Simulation summary

Calculations on Ag2Ni3(HPO4)(PO4)2 (Ima2) with r²SCAN+U yield a net magnetic moment of 0.00 μB per atom.